First-principles data

According to r2SCAN+rVV10, the band of the Si-N stretch of NH2 bonded to Si (mixed with the motion of the slab's own bonds; 3 modes per cell) at the reacting site before the step N-H* + Hf(NEtMe)4 → N-Hf(NEtMe)3* + HNEtMe on α-cristobalite SiO2(101) surface with 4.9 NH2/nm² (lateral cell size 1.6 nm²) (remark: such values missed their lab check in r2SCAN+rVV10; one of several forms of this termination) has a ν̃_harm of the band's lowest-wavenumber component of 873 cm^-1, an ω_harm (highest mode of the band) of 897 cm^-1, a harmonic wavenumber for polarization perpendicular to the surface of 897 cm^-1 and a harmonic frequency for in-plane polarization of 873 cm^-1.

According to PBEsol ΔSCF on r2SCAN+rVV10 geometries, a C atom (bonded to 3 H and O; one of 4 alike) of intact adsorbed Hf(OMe)4 on hydroxylated α-Al2O3(0001) surface with 15.3 bridging OH groups per nm² (surface coverage 0.73 nm⁻²) (remark: its lab check passed, but had no case like this) has a C 1s BE (vs. E_vac of the adsorbate-free surface, one-point calibration to experiment) of 289.89 eV.

According to HSE06 on r2SCAN+rVV10 geometries, polar orthorhombic (Pca21) ZrO2 with Gd on 12.5% of the cation sites and compensating vacancies on 3.12% of the O sites ((111) epitaxial film, 0% biaxial strain, alloy modeled by one Zr28Gd4O62 SQS) (remark: not checked against measurements; a more distorted form of the stress-free polar phase is lower; 4f levels left out) has a calculated band gap Eg (counting any defect levels) of 5.0 eV.

At the PBEsol ΔSCF on r2SCAN+rVV10 geometries level, a surface N atom (bonded to 2 H and Si, and to Al of the adsorbate; donating an H bond to N; level with the adsorbate-free surface's top heavy atom; one of 2 alike) beside the adsorbed product of the step N-H* + AlMe3 → N-AlMe2* + CH4 on β-Si3N4(0001) (6.0 NH2/nm², 6.0 NH/nm²) (surface coverage 0.67 nm⁻²) (remark: its lab check passed, but had no case like this; the product may have lower forms) shows a N 1s BE (vs. E_vac of the adsorbate-free surface, one-point calibration to experiment) of 402.56 eV and an EB(N 1s) − EB(substrate N 1s) of 2.01 eV.